With B2GP-PLYP-D3(BJ)//ωB97X-D3(BJ), we obtain for I⁻ production by DEA to gas-phase NI2 with NI as the neutral fragment (remark: not checked against measurements) a thermochemical threshold energy at 0 K of -1.64 eV.

Calculations on layered hexagonal AlN co-doped with 8.33 cat% Ca and 8.33 cat% Si, held flat (epitaxial constraint: wurtzite-phase (0001), biaxial strain -3%, single quasirandom configuration, Al40Ca4Si4N48) with HSE06 on r2SCAN+rVV10 geometries (remark: not checked against measurements) yield a highest filled level relative to the wurtzite film's (aligned at the anions) of 0.14 eV and a lowest empty level relative to the wurtzite film's (aligned at the anions) of -1.220 eV.

Calculations on a fluorine substitutional on carbon in 4H-SiC (at a cubic (k) C lattice site, total spin moment 1 μB in the +2 charge state and 0 μB in the +1 charge state) with DD-r2SCAN (remark: one charge is never the lowest (negative U)) yield a mass-weighted displacement ΔQ between the charge states (+2/+1) of 2.74 amu^½ Å and a largest displacement of an atom between the charge states (+2/+1) of 0.31 Å.

With ωB97M-V//ωB97X-D3(BJ), we obtain for the gas-phase dissociation SiHClBr⁺ → SiClBr⁺ + H (remark: not checked against measurements) a dissociation energy at 0 K of 3.69 eV.

Calculations on interstitial chlorine diffusion in Cu [Fm-3m] with r2SCAN + harmonic transition-state theory (remark: not checked against measurements; the small cell strains the interstitial, raising its energy; the small cell strains the saddle, raising its energy; most of the impurity would be trapped at vacancies, so a measured diffusivity would be lower) yield a log10 of the diffusivity in m²/s (100 °C) of -10.9, a log10 of the diffusivity in m²/s (400 °C) of -8.9, a log10 of the diffusivity in m²/s (800 °C) of -8.0, an activation energy of diffusion (Arrhenius slope at 400 °C) of 0.32 eV and a log10 of the diffusion prefactor D0 in m²/s (400 °C) of -6.5.

Calculations on adsorbed SiCl2 on Si-terminated NiSi2(111) with detailed balance with unit sticking on r2SCAN+rVV10//rev-vdW-DF2 (remark: the same calculation in rev-vdW-DF2 missed its lab check on binding energies) yield a log10 of the desorption rate constant in s⁻¹ (200 °C) of -3.8, a log10 of the desorption rate constant in s⁻¹ (300 °C) of -0.3 and a log10 of the desorption rate constant in s⁻¹ (400 °C) of 2.2.

With r2SCAN, we obtain for a Ga atom (bonded to 4 O; to 5 O without the defect; 3.93 Å from the defect) at an O vacancy (charge 0; the missing O was bonded to 3 Ga; nearest metals Ga at 1.6 Å, Ga at 1.6 Å, Ga at 1.9 Å, Ga at 3.4 Å and Ga at 3.5 Å) in Ga2O3 in the amorphous phase (remark: not checked against measurements; a learned potential made the glass; with the core hole its sign may differ) an initial-state Ga 1s binding-energy shift (relative to its element's mean in the defect-free film) of 0.30 eV and an initial-state Ga 1s binding-energy shift (relative to the same atom without the defect) of 0.14 eV.

With r2SCAN + a Boltzmann size-effect model, we obtain for α-MoSi2 [I4/mmm] ((110) surface orientation, in-plane transport direction orthogonal to [1-11], no grain boundaries, purely diffuse surface scattering) (remark: not checked against measurements; its bulk resistivity comes from a calculation that missed its lab check) a square-wire resistivity at 295 K (5 nm wide) of 169 μΩ cm, a square-wire resistivity at 295 K (10 nm wide) of 91.9 μΩ cm and a square-wire resistivity at 295 K (20 nm wide) of 53.1 μΩ cm.